Simulation summary

Q: What does r²SCAN+rVV10 give for C₂H₆ on Ru(0001) with one hcp-hollow O per four surface Ru atoms in a (2×2) arrangement (molecular adsorbate, areal density 0.99 nm⁻²)?
A: The shortest bond from adsorbate H to surface Ru is 2.01 Å, the largest change in C-H bond length on adsorption is 0.036 Å and the largest change in C-C bond length on adsorption is -0.005 Å.